Within PBEsol, rhombohedral Hg₇Se₆Te [R3m, no. 160] (at 0.5 GPa) is found to have a volume of 29 Å³/atom.